Simulation summary

Si dangling bond (backed by two Si and one O) near the interface of SiO2 on Si(001) under 1.5% biaxial compression, 0.7 Å into the Si from interface 2, total charge 0, reaction: Si• + H2 → Si-H + H by r2SCAN meta-GGA (remark: one path at one site in one model; the released atom ends up bonded, not free; the same calculation in HSE06 missed its lab check) => forward barrier 0.38 eV, reverse barrier 0.41 eV, reaction energy (final less initial state) -0.02 eV
C [Fd-3m], B on C's site next to Be on C's site, in its lowest form at each charge by DD-r²SCAN => relaxation volume (charge 0) 6.1 Å³, slope of the formation energy with tensile biaxial strain in the (001) plane (charge 0, minimum over orientations) -363 meV/%, slope of the formation energy with tensile biaxial strain in the (001) plane (charge 0, maximum over orientations) -298 meV/%, slope of the formation energy with tensile strain under uniaxial stress along [110] (charge 0, minimum over orientations) -252 meV/%, slope of the formation energy with tensile strain under uniaxial stress along [110] (charge 0, maximum over orientations) -107 meV/%
WC [P-6m2], Sb migration by the vacancy mechanism, on W's site, paired with a vacancy of W by optB86b-vdW on r²SCAN geometries (remark: not checked against measurements) => solute-vacancy binding energy (positive if they attract) 0.75 eV
Mo substituting for Si at the Σ5 (310)[001] symmetric tilt grain boundary in fluorite CoSi2, 1.12 solute atoms per nm² by r2SCAN meta-GGA (remark: not checked against measurements; a lower structure may exist) => segregation energy from the same sort of site in bulk CoSi2 (negative if bound) (most stable site) -0.90 eV
H interstitial near the nitrided SiO₂–4H-SiC(112̄0) interface, 3.7 Å into the 4H-SiC from interface 1, bonded to 1 C + 1 Si at charge +1, bonded to 3 Si at charge -1 by HSE06 hybrid DFT (remark: one site in one model; shallow levels aren't counted) => stable charge with the Fermi level at the VBM of 4H-SiC 1 e, stable charge with the Fermi level at the CBM of 4H-SiC -1 e
α-Al2O3 [R-3c], Ga on Al's site next to Ge on Al's site, charge +1, atom: Ge with 6 O at 1.86 to 1.95 Å, part of the defect by r²SCAN ΔSCF (remark: such values missed their lab check) => core-level Ge 2p binding-energy shift (relative to Ge on Al's site at charge +1) -0.05 eV, initial-state part of the Ge 2p shift (relative to Ge on Al's site at charge +1) -0.04 eV, final-state (screening) part of the Ge 2p shift (relative to Ge on Al's site at charge +1) -0.01 eV
Si-O hydrolysis step in acidic wet etching of low-k OSG (modeled by the Si(CH₃)(OH)₂-OSiH₃ cluster) with aqueous H₃O⁺, 1 further explicit water, etchant at 1 mol/L, associative path by DLPNO-CCSD(T)/CBS//B3LYP-D4 plus ωB97M-V/SMD solvation (remark: this method missed its lab check; the change with temperature is unreliable; with so few waters the barrier may be far off) => log10 of the Eyring rate per bond in s⁻¹ (80 °C, 1 mol/L of etchant) -0.4, log10 of the Eyring rate per bond in s⁻¹ (160 °C, 1 mol/L of etchant) 0.7
clean Si(100)-p(2×2) buckled-dimer surface after addition of 6.8 H atoms per nm², recoil ejection of H from the surface, kick along the outward normal to the H atom, which has 1 H-Si bond to the surface and is outermost, 1.18 nm² cell at 0 K by PBEsol on r²SCAN geometries (remark: the same calculation in r2SCAN missed its lab check on differences between elements' cohesive energies) => frozen-atom removal energy (to take neutral H far away with every atom frozen) 3.51 eV
amorphous In-Zn-O with In:Zn = 1:5, O atom (bonded to 4 Zn; 3.37 Å from the defect) at an O vacancy (charge 0; the missing O was bonded to 1 In and 3 Zn; nearest metals Zn at 1.7 Å, Zn at 1.7 Å, Zn at 1.7 Å, In at 2.5 Å and In at 3.4 Å) by r2SCAN meta-GGA (remark: not checked against measurements; a learned potential made the glass; with the core hole its sign may differ) => initial-state O 1s binding-energy shift (relative to its element's mean in the defect-free film) 0.33 eV, initial-state O 1s binding-energy shift (relative to the same atom without the defect) 0.14 eV
Ni [Fm3̄m], freestanding 1.1 nm (110) film, 9 atomic layers, 300 K, current along [001] by RPBE on rescaled PBEsol geometries (remark: not checked against measurements) => ballistic conductance per width (Fermi level shifted by -0.2 eV) 15.0 G₀/nm, ballistic conductance per width (Fermi level shifted by -0.1 eV) 16.8 G₀/nm, ballistic conductance per width (Fermi level shifted by +0.1 eV) 19.7 G₀/nm, ballistic conductance per width (Fermi level shifted by +0.2 eV) 16.7 G₀/nm
NbSi2 [P6222], Zr migration by the vacancy mechanism, on Nb's site, paired with a vacancy of Nb by r2SCAN meta-GGA => Bader charge of Zr (at the transition state) 1.31 e, magnetic moment of Zr (at the transition state) 0 μB, relaxation volume (at the transition state) 10.0 Å³, shortest Zr-Si distance (at the transition state) 2.61 Å, shortest Zr-Nb distance (at the transition state) 3.24 Å
AlP (space group F-43m) doped with 3.8×10²⁰ cm⁻³ Ge occupying 1.56% of the Al sublattice, periodic array of neutral dopants, at the undoped r2SCAN lattice, no spin-orbit coupling by LAK on r²SCAN geometries (remark: not checked against measurements; dopant states pin the Fermi level, so the carrier count is an estimate) => band velocity relative to the undoped band's (corrected for the array's band folding, conduction band, at the level that 0.5 electrons per dopant would reach) 0.97, spectral weight kept by the unfolded band (conduction band, at the level that 0.5 electrons per dopant would reach) 79 %, share of the band on Ge (conduction band, at the level that 0.5 electrons per dopant would reach) 11 %, share of the band on the replaced atom before doping (conduction band, at the level that 0.5 electrons per dopant would reach) 0.8 %
AlMo₃ [Pm3̄n], Ru diffusion via vacancies, on Mo's site, paired with a vacancy of Mo by optB86b-vdW on r²SCAN geometries (remark: not checked against measurements) => solute-vacancy binding energy (positive if they attract) 0.34 eV
wurtzite AlN, defect pair of O incorporated on the N sublattice and Si incorporated on the Al sublattice, charge +1, spin 1/2, about Cs symmetry, nucleus: Al with 4 N at 1.87 to 1.90 Å, 6.38 Å from the atom with the most spin, mean of 2 alike by HSE06 hybrid DFT (remark: this charge is never the stable one; rough, as it's sensitive to the k-mesh; the isotropic part lacks core polarization) => principal ²⁷Al hyperfine value (smallest in size) 5.45 MHz, principal ²⁷Al hyperfine value (middle in size) 5.75 MHz, principal ²⁷Al hyperfine value (largest in size) 5.95 MHz
pristine (110) face of RuAl, ordered monolayer of the thiol C2H6S (R-SH → RS* + ½ H2, R = ethyl), 5.32 molecules per nm², 2 per cell by BEEF-vdW on rev-vdW-DF2 geometries (remark: not checked against measurements; r2SCAN+rVV10's magnetism here may be an artefact) => reaction energy per molecule (from the uncoated surface and the gas, negative if favourable) -1.70 eV, work function of the uncoated surface 4.91 eV
monoclinic ZrO2 [P21/c], Al on Zr's site next to F on O's site, charge +1, spin 1/2, on the O site with 3 Zr at a mean 2.09 Å, about C1 symmetry, nucleus: Al with 5 O at 1.85 to 1.98 Å, part of the defect, 2.93 Å from the atom with the most spin by r²SCAN on HSE06 geometries (remark: a lower, rearranged state exists; the isotropic part lacks core polarization) => isotropic ²⁷Al hyperfine coupling a -4.65 MHz, axial ²⁷Al hyperfine coupling b (A∥ = a + 2b) 0.45 MHz
the reaction Ir(CH2CHCHCH2)(Cp)* → Ir(CH2CHCHCH2)* + (Cp)* on Ir(111) precovered with 5.6 CO per nm², 1.61 nm² cell by harmonic transition-state theory on r²SCAN+rVV10//rev-vdW-DF2 (remark: the same calculation in rev-vdW-DF2 missed its lab check on clean surfaces' barriers; the saddle is mainly another motion than the bond's breaking; may be too fast, as any rise to the separated fragments isn't counted) => log10 of the forward rate constant in s⁻¹ (200 °C) 4.3, log10 of the forward rate constant in s⁻¹ (300 °C) 5.5, log10 of the forward rate constant in s⁻¹ (400 °C) 6.4
a-HfO₂/a-Al₂O₃ stack, O atom (bonded to 1 H at 1.01 Å, 1 Al at 1.88 Å and 2 Hf at 2.33 to 2.47 Å; bonded to the added H; 1.1 Å into the amorphous HfO2 from the interface) at interstitial H (charge +1; 0.7 Å into the amorphous HfO2 from the interface) in a stack by HSE06 ΔSCF (remark: atoms' shifts narrowly missed their lab check; one small model of the interface; includes a wider rearrangement of the stack) => core-level O 1s binding-energy shift (relative to the mean line inside the amorphous HfO2 without the defect) 2.04 eV
antiparallel bilayer of GaSe-type GaTe in AbbA AccA stacking, sites lettered from the bottom, anions in capitals by optB86b-vdW (remark: not checked against measurements; sensitive to the choice of valence shells) => energy relative to AbbA BaaB stacking 87.88 meV per unit cell, interlayer spacing between the facing atomic planes 4.206 Å
the reaction SiCl4* → SiCl3* + Cl* on Ni/Si-terminated NiSi(111) precovered with 1.9 (EtCp) per nm², 1.54 nm² cell by rev-vdW-DF2 (remark: this method missed its lab check on clean surfaces' barriers; the clean surface's cell may differ in width) => energy of the transition state less that on the clean surface, both relative to the gas -0.05 eV
4H-SiC [P63mc], vanadium (V, which isn't a vacancy) on Si's site, 4H polytype, charge -1, spin 1, on the quasi-cubic site of Si, about C3v symmetry, nucleus: Si with 4 C at 1.85 to 1.91 Å, 3.14 Å from the atom with the most spin, mean of 3 alike by HSE06 hybrid DFT (remark: the isotropic part lacks core polarization) => principal ²⁹Si hyperfine value (smallest in size) -13.2 MHz, principal ²⁹Si hyperfine value (middle in size) -13.4 MHz, principal ²⁹Si hyperfine value (largest in size) -15.8 MHz
atomic O adsorbed on Ru(0001) precovered with 11.8 F per nm², 1.02 nm² cell by r²SCAN+rVV10//rev-vdW-DF2 (remark: the same calculation in rev-vdW-DF2 missed its lab check on clean surfaces) => formation energy (against H2O(g) and H2(g)) 0.47 eV, change in adsorption energy from the clean surface (positive if weaker) 1.19 eV
a free-standing (-111) film of 6 cation layers cut from monoclinic (P21/c) HfO2, with 2 H2O taken up on each face, doped with 1 Ti for Hf per 44 Å² cell, dopants in the middle layers by LDA on r²SCAN+rVV10 geometries (remark: not checked against measurements) => solution energy (taking up rutile TiO2 and giving off monoclinic HfO2) 0.338 eV per Ti
germanium (100) surface in the 2×1 reconstruction with one hydrogen atom at each end of every dimer, etch step (*Ge)2(*GeH)GeH + F2(g) → (*Ge)2(*GeH)GeF + HF(g) (F2 replacing H), 1.28 nm² cell by r²SCAN+rVV10 => change in the cell's outward dipole (after the step, with any gaseous product gone, from the surface before the step) -0.22 e Å
bare, unpassivated (110) GaAs, P atom (bonded to 3 H, and to Ga of the surface) of intact adsorbed PH3, coverage 0.74 per nm² by r²SCAN on r²SCAN+rVV10 geometries => Bader charge of P (ground state) 1.48 e, Bader charge of P (with the core hole, counting its charge) 0.21 e, adsorbate's gain of Bader electrons with the core hole (which overstates the charge transfer) 0.41
gas-phase abstraction SiH(N(CH3)2)3 + H → SiH(N(CH2)(CH3))(N(CH3)2)2 + H2 by ωB97X-D3(BJ) => reaction entropy at 298 K and 1 bar 29.0 J/(mol K), zero-point contribution to the reaction enthalpy -9.1 kJ/mol
gaseous AsH2Me, name: methylarsine by G0W0@ωB97X-D3(BJ)//ωB97X-D3(BJ) (remark: not checked against measurements) => binding energy of occupied level 6 (counted from the highest, with levels of like energy grouped) 23.1 eV
bare Co(0001) surface, Cl atom (in Cl3Si; bonded to Si) of the adsorbed product of the step SiCl4 → SiCl3* + Cl*, coverage 1.19 per nm² by r²SCAN+rVV10 (remark: the product may have lower forms) => bond length Cl-Si 2.06 Å, height above the adsorbate-free surface's top heavy atom 3.6 Å
one S atom on free-standing monolayer h-BN with a Stone-Wales defect, the relaxed defect's two sides differ, and one is called the upper by RPBE-D3(0) on r²SCAN+rVV10 geometries (remark: r2SCAN+rVV10 missed the one such barrier measured; bonds of the sheet break open; new bonds form within the sheet; leaves out a step that changes one of the sheet's bonds; the atom heals the defect; partly strain, at r2SCAN+rVV10's lattice constant) => energy relative to the free atom (at the transition state for passing through) -1.37 eV, energy relative to an adatom on the pristine sheet (at the transition state for passing through) -0.65 eV
an extra Pd atom in amorphous Ta75Si25, relaxed from the largest voids, mean over sites by r2SCAN meta-GGA (remark: not checked against measurements; a learned potential made the glass) => solution energy (against bulk Pd) 0.66 eV
SnF4(001), reaction Sn(CH3COO)3* + F* → Sn vacancy + SnF(CH3COO)3(g) at a top Sn atom (originally bonded to 6 F), 1.65 nm² cell by ωB97M-V//r²SCAN+rVV10 (remark: not checked against measurements) => desorption energy of the etch product 3.90 eV
amorphous Ga-Zn oxide (Ga:Zn = 2:1), O atom (neighbours Ga at 1.84 Å (which has 4 O), Ga at 1.88 Å (3 O), Zn at 1.94 Å (4 O); 2.94 Å from the defect) at an O vacancy (charge 0; the missing O was bonded to 3 Ga; nearest metals Ga at 1.4 Å, Ga at 1.9 Å, Ga at 2.7 Å, Zn at 3.2 Å and Ga at 3.5 Å) by r2SCAN meta-GGA (remark: such values missed their lab check; a learned potential made the glass) => quadrupole coupling C_Q of ¹⁷O 4.73 MHz, field-gradient asymmetry η 0.33